rhombohedral Ca2Zn3O5 [No. 160] | LAK (remark: doubtful: it includes the strain energy of another functional's geometry) | formation energy: -2.19 eV/atom
BiSbTe3, nanosheet | DFT-PBEsol | calculated VBM–CBM gap: 0.74 eV